Formula	System	Theory	Ir–I internuclear separation for the new bond in the first-listed product [angstrom]	Mayer bond order between the newly bonded Ir and I atoms in the first product	First product's Hirshfeld charge on iridium [e]	Interatomic distance R(H-O) of the newly created bond in the second product [angstrom]	Mayer bond order between the newly bonded H and O atoms in the second product
gas-phase protolysis Ir(acac)(cod) + HI → Ir(cod)I + Hacac	Hacac: acetylacetone (enol), acac: acetylacetonate, cod: 1,5-cyclooctadiene	ωB97X-D3(BJ)	2.57	0.88	0.19	1.01	0.86